crystal, space group, method, G [GPa], Young's modulus E [GPa], lab value
ordered In0.5Ga1.5O3, P-1, r2SCAN meta-GGA, 70, 184, -
La2Pd6Si, R-3m, r2SCAN meta-GGA, 35, 96, -
InSnBr4, C2/m, r2SCAN meta-GGA, 5, 13, -
Hf5O9S, P21/c, r2SCAN meta-GGA, 85, 224, -
Ti3Ge2N2, P63/mmc, r2SCAN meta-GGA, 110, 275, -
KPr3C2Te3, C2221, r²SCAN+rVV10, 21, 52, -
Ag18AuHg3In6, P63/m, r2SCAN meta-GGA, 19, 54, -
NiCu7, Fm-3m, r2SCAN meta-GGA, 64, 170, -
Pb2ZrTcO6, P21/c, r2SCAN meta-GGA, 69, 183, -
Y3Ge5Br, I-4m2, r²SCAN+rVV10, 47, 114, -
KIrTe2, R-3m, r²SCAN+rVV10, 29, 74, -
CaHg3Cd3O6(OH)Cl, Cm, r²SCAN+rVV10, 16, 42, -
Ta36AuSi17C18, P-6m2, r2SCAN meta-GGA, 118, 304, -
half-Heusler HfPtGe, F-43m, r2SCAN meta-GGA, 68, 179, -
CsTh2As3, P-3m1, r²SCAN+rVV10, 27, 69, -
ordered Mg0.75Zn0.25O, I4/mmm, r2SCAN meta-GGA, 118, 289, -
Dy5Zr3Ir2Al2, F-43m, r2SCAN meta-GGA, 34, 90, -
Th3MnSi5, P6/mmm, r2SCAN meta-GGA, 71, 176, -
K4SnS4, P-43n, r²SCAN+rVV10, 10, 27, -
NbMo4ReSi2, P-4m2, r2SCAN meta-GGA, 137, 351, -
CH3NH3TlGe2Cl5F, P1, r²SCAN+rVV10, 5, 14, -
Be4PoSe3, P3m1, r²SCAN+rVV10, 48, 119, -
Fe2Co4Pt9Al, P4/mmm, r2SCAN meta-GGA, 96, 251, -
TcP2O6, C2/c, r2SCAN meta-GGA, 25, 63, -
B2 ScRu, -, r2SCAN meta-GGA, 57, 153, Young's modulus 155 GPa (B2)
LiLuO2, R-3m, r2SCAN meta-GGA, 49, 126, -
Cs8Ga27As19, R3, r²SCAN+rVV10, 41, 98, -
RhIn3, P42/mnm, r2SCAN meta-GGA, 49, 124, -
Mg11Fe4O15, Immm, r2SCAN meta-GGA, 103, 258, -
tetragonal NiZn, -, r2SCAN meta-GGA, 70, 186, -
Ti3Cd2B4, P-3m1, r2SCAN meta-GGA, 83, 210, -
stillwellite-type BaBPO5, -, r2SCAN meta-GGA, 47, 120, -